compound & space group & theory & average volume per atom [Å3/atom] \\
\hline
Fe$_3$Pt$_2$ & I4/mmm & PET-OMat-S (machine-learned potential) & 13 \\